Simulation summary

interface-adjacent O vacancy in the SiO2/4H-SiC(11-20) heterostructure, 2.0 Å deep in the a-SiO2 layer measured from interface 1, bonded to 2 Si | HSE06 (remark: one site in one model; the defect moves or rebonds away from this site; a nearby site is lower; a lower state of another sort isn't counted; not converged with the cell's size; this method missed its lab check) | transition level above valence band of 4H-SiC (0/-2): 2.63 eV | transition level below conduction band of 4H-SiC (0/-2): 0.51 eV | transition level above valence band of amorphous SiO2 (0/-2): 4.99 eV | transition level below conduction band of amorphous SiO2 (0/-2): 2.48 eV